near-interfacial V_O in an amorphous ZrO₂/Al₂O₃ bilayer, both layers amorphous, z = 1.1 Å into a-Al₂O₃ (z = 0 at interface 2), bonding neighbors: 2 Al, 1 Zr by TASK (remark: one site in one model; a lower structure may be missing; the same calculation in HSE06 missed its lab check) -> effective correlation energy U_eff at charge state +1 -0.55 eV
RhSn2 in I4/mcm, r2SCAN structure by HSE06 + Boltzmann transport with a constant mean free path (remark: not checked against measurements) -> transverse orbital magnetoresistance Δρ/ρ at Bλ = 100 T nm (averaged over three axes) 2.0 %, transverse orbital magnetoresistance Δρ/ρ at Bλ = 1000 T nm (averaged over three axes) 51 %, relative resistivity change from orbital motion in a longitudinal magnetic field, averaged over three axes at Bℓ = 100 T nm 1.3 %, relative resistivity change from orbital motion in a longitudinal magnetic field, averaged over three axes at Bℓ = 1000 T nm 19 %
amorphous SiO2 with 4.1 OH per nm², reaction Mo(CO)6 → Mo(CO)5* + CO, 1.45 nm² cell, gas at 10 Pa by transition-state theory on ωB97M-V//r2SCAN+rVV10 (remark: r2SCAN+rVV10 missed its lab check on sticking probabilities; one patch of a glass that a learned potential made; the slab has a lower form) -> log₁₀ of the net reaction rate per surface site (s⁻¹) at 150 °C, side reactions ignored -3.8, log₁₀ of the net reaction rate per surface site (s⁻¹) at 250 °C, side reactions ignored -3.2, log₁₀ of the net reaction rate per surface site (s⁻¹) at 350 °C, side reactions ignored -2.7, log₁₀ of the net reaction rate per surface site (s⁻¹) at 450 °C, side reactions ignored -2.4
Au_6 cluster on a 1T-HfS₂ monolayer, most stable cluster geometry obtained, surface reaction not included by rev-vdW-DF2 (remark: the same calculation in r2SCAN+rVV10 missed its lab check) -> energy per atom above the bulk-metal reference 1.09 eV, binding energy per atom relative to free atoms (positive = bound) 2.28 eV, energy required to break up into separate 4- and 2-atom clusters on the surface 1.51 eV, energy required to break up into separate 3- and 3-atom clusters on the surface 1.33 eV
zinc-blende Si₀.₅Ge₀.₅, Ga(Si)–V(Si), atomically ordered alloy, net magnetization 1 μB/cell (q = -2), 0 μB/cell (q = -3) by HSE06 (remark: the same atoms are lower as another defect; the pair isn't bound at some charges) -> triple acceptor level (-2/-3) above Ev 1.02 eV, triple acceptor level (-2/-3) below Ec 0.07 eV
bixbyite In₂O₃, point defect Fe(In), 6-coordinate In site, mean In–O bond length 2.19 Å, spin-only moments 4 μB (charge +1) and 5 μB (charge 0) by DD-r2SCAN + one-dimensional multiphonon theory with HSE06 coupling (remark: the host also self-traps holes; from an extrapolated curve; such values missed their lab check badly, and real capture can be far faster) -> direct multiphonon hole capture cross-section at 300 K, charge state 0 2.5e-15 cm²
unsupported w-ZnO(112̄0) film (P6_3mc, 10 cation layers), H₂O coverage of 4 per 29 Å² on each side by one-shot HSE06 on r2SCAN+rVV10 orbitals and geometries (remark: this method missed its lab check; some molecules are loosely bound and turn easily; sensitive to the arrangement of H; the k-mesh can miss a band edge) -> depth of the bulk valence band maximum below the average of the two surface vacuum levels 7.45 eV
gas-phase reaction Ga(NEtMe)3 → GaH(NEtMe)2 + MeN=CHMe by ωB97M(2)//PBE0-D3(BJ) (remark: not checked against measurements) -> ΔH(298 K) of reaction 88.7 kJ mol⁻¹
overall ALD reaction Mo(C₆H₆)₂(g) + 24 H₂O(g) → Mo(s) + 12 CO₂(g) + 30 H₂(g) by RPBE//rev-vdW-DF2 (remark: this method missed its lab check, putting depositions too far uphill) -> ΔE_elec of reaction 8.38 eV, reaction free energy ΔG(T = 200 °C, pi = 1 bar for each gas) -5.46 eV, reaction free energy ΔG(T = 300 °C, pi = 1 bar for each gas) -7.26 eV, reaction free energy ΔG(T = 400 °C, pi = 1 bar for each gas) -9.15 eV
interstitial H near the interface of amorphous SiO2 on amorphous InGaZnO4, 1.9 Å into the amorphous InGaZnO4 from interface 2, bonded to 1 O at charge +1, bonded to 1 O at charge -1 by HSE06 (remark: one site in one model; the H stays a proton, with its electrons on the stack's own atoms; this method missed its lab check) -> effective correlation energy U_eff at charge state 0 -2.21 eV
AlCl adsorbed on Al-terminated RuAl(100) by optB88-vdW//rev-vdW-DF2 (remark: the same calculation in rev-vdW-DF2 missed its lab check) -> adsorption energy, with more negative values meaning stronger binding -1.44 eV, formation energy relative to Al(s), HCl(g) and H₂(g) -1.24 eV
bilayer of MoSSe (S-Mo-Se from the bottom) in AbA BcB stacking, stacking listed bottom to top, anions in uppercase by LDA (remark: not checked against measurements) -> interlayer spacing d (between the facing atomic planes) 2.928 angstrom, electrostatic potential of the top vacuum region relative to the bottom one 1229.9 mV, interlayer shear mode (SM) frequency for rigid layers 24.2 cm-1, interlayer breathing frequency ωLB in the rigid-layer model 34.3 cm-1